low-density a-InGaZnO₄ (ρ = 4.75 g/cm³), Ga atom (neighbours O at 1.82, 1.86, 1.87 and 1.89 Å; nearest metal In at 2.96 Å; 2.83 Å from the defect) at interstitial H (charge +1; as a hydroxyl; nearest metals In at 2.6 Å, In at 2.6 Å, Ga at 2.8 Å, Zn at 3.4 Å and In at 3.5 Å) | LAK on r2SCAN geometries (remark: such values missed their lab check; a learned potential made the glass) | nuclear quadrupole coupling constant C_Q of ⁷¹Ga -20.4 MHz | electric-field-gradient (EFG) asymmetry η 0.80